RbGaCuAs2 (space group P-4m2), at 4 GPa by PBE → volume 25 Å³ per atom
C2SiTi (space group P3m1, #156), P3m1 chemical order, 25% hetero-pairs by PBE → volume 12 Å³ per atom